DFT results

r2SCAN+rVV10 run on amorphous InGaZnO4 surface model (OH coverage = 6.9 nm⁻²), band of the bend of OH bonded to Ga (the higher in wavenumber of 2 such; one mode per cell) at the reacting site before the step O-H* + MoO2Cl2 → O-MoO2Cl* + HCl, 1.2 nm² surface cell (remark: such values missed their lab check in r2SCAN+rVV10; one small patch, and a learned potential made the glass) finished: harm. freq. = 987 1/cm, harmonic vibrational frequency upon H-to-D isotopic substitution = 732 1/cm
DFT-r2SCAN run on C (carbon) (Fd-3m, #227), arsenic substitutional complexed with interstitial carbon, charge -1, Cs symmetry, local vibrational mode: the 2nd highest of 5 found about its light atoms (remark: the defect has a further local mode, which wasn't calculated) finished: harm. freq. = 1663 1/cm, harmonic frequency with ¹³C substituted for ¹²C at the defect C atom = 1624 1/cm
rev-vdW-DF2 run on α-cristobalite SiO2(101) with a single-silanol density of 4.9 nm⁻², band of the rock of CH3 bonded to N (mixed with the antisymmetric deformation of CH3 bonded to N; Si-N stretch of N bonded to two C and Si; the highest in wavenumber of 4 such; one mode per cell) at the reacting site after the step O-SiMe3* + SiH(NMe2)3 → O-SiH(NMe2)2* + SiMe3(NMe2) (earlier: SiMe3(NMe2) binds at O-H and loses NMe2 as HNMe2), 1.6 nm² surface cell (remark: such values missed their lab check in r2SCAN+rVV10; the product may have lower forms) finished: harm. freq. = 1289 1/cm
DFT-PBEsol run on (0001) surface of β-Si3N4 bearing 6.0 NH2 and 6.0 NH per square nanometer, band of the scissor of NH2 bonded to Hf and Si (3 modes per cell) at the reacting site after the step N-H* + HfBr4 → N-HfBr3* + HBr, 1.5 nm² surface cell (remark: such values missed their lab check in r2SCAN+rVV10; the product may have lower forms) finished: intensity-weighted ⟨ν̃_harm⟩ = 1476 1/cm